Simulation summary

the magnesium arsenide MgAs₂ (space group I4₁22) was studied in HSE12s, where its calculated band gap equals 1.50 eV.

the indium gallium arsenide InGaAs₂ (space group I4̄2d) was studied in PBE0, where its calculated band gap equals 1.36 eV. In the lab, Ga0.5In0.5As (alloy) shows a band gap of 0.8 eV (polycrystal, 100 K, direct, n = 5e16 to 2.5e18 cm-3, photoconductivity).